Simulation summary

BaAg₂InSn (Imm2); HSE06; density of states within about 0.2 eV of the Fermi level 0.353 states/eV per atom
ZrTiCu (P4/mmm); PBEsol; volume 16.8 Å³ per atom
La₂InGa₃Al₄ (Amm2), +1.6% uniaxial strain along [001], other dimensions held; vdW-DF3-opt2; density of states within about 0.2 eV of the Fermi level 0.498 states/eV per atom
BeCdO₂ (I-42d); r²SCAN+D3(BJ)-ATM; lowest optical phonon at the zone centre (negative if imaginary) 124.1 cm⁻¹; mean electronic relative permittivity 4.241; long-wavelength refractive index (mean over directions) 2.059; birefringence (extraordinary less ordinary index) -0.018